Ti3InGaB4 (Pmn21), (010) surface
functional: PBEsol
electron work function: 4.24 eV

Y2MgCu2 (P4/mbm), (111) surface
functional: r2SCAN
electron work function: 3.33 eV

Nb4AlN5 (P6_3/mmc), (10-12)-oriented surface
functional: r2SCAN
electron work function: 5.01 eV

Rh3Ga2Co2Te8 (P-3m1), (0001)-oriented surface
functional: r²SCAN+rVV10
electron work function: 4.01 eV

Al3MnTa2 (P6_3/mmc), (11-22)-oriented surface
functional: r2SCAN
electron work function: 4.33 eV

AuAgPt4 (C2/m), (0 0 1)-oriented surface
functional: r2SCAN
electron work function: 4.97 eV

Zn2Ag2Lu3 (I4/mmm), (1 1 0)-oriented surface
functional: r2SCAN
electron work function: 3.92 eV

Cu3Li (P6_3/mmc), (10-10)-oriented surface
functional: r2SCAN
electron work function: 3.86 eV

Ru6WTi7 (R-3), (01-12)-oriented surface
functional: r2SCAN
electron work function: 3.94 eV

zirconium monosulfide (P4/nmm), (0 0 1)-oriented surface
functional: r2SCAN
electron work function: 3.35 eV

C15 Co2Y, (3 3 1)-oriented surface
functional: r2SCAN
electron work function: 3.17 eV

A15 AlMo3 (Pm-3n), (2 1 1)-oriented surface
functional: PBEsol
electron work function: 4.34 eV

IrRh2S4 (C2/m), (2 0 1)-oriented surface
functional: r²SCAN+rVV10
electron work function: 5.30 eV

La5ON4 (I4/m), (0 0 1)-oriented surface
functional: r²SCAN+rVV10
electron work function: 1.87 eV

manganese distannide (I4/mcm), (2 1 1)-oriented surface
functional: r2SCAN
electron work function: 4.21 eV

GaHfPd2 (P6_3/mmc), (10-16)-oriented surface
functional: PBEsol
electron work function: 3.95 eV